## O on C's site with added H near the interface of nitrided SiO2 on the polar faces of 4H-SiC, 0.9 Å into the 4H-SiC from interface 1, the Si face, (0001), of 4H-SiC against nitrided SiO2
HISS results
remark: one site in one model; a metastable level in HSE06; the same calculation in HSE06 missed its lab check
transition level above valence band of 4H-SiC (+3/+2): 1.15 eV
transition level above valence band of 4H-SiC (+2/+1): 0.83 eV
transition level above valence band of 4H-SiC (+1/0): 3.11 eV
transition level above valence band of 4H-SiC (0/-1): 3.17 eV